According to r2SCAN, brownmillerite barium indium oxide (biaxially strained by -0.5% in the (001) plane) has a longest O bond length in the first coordination shell of 2.305 angstrom and a strain along the (001) plane normal of 0.419 %.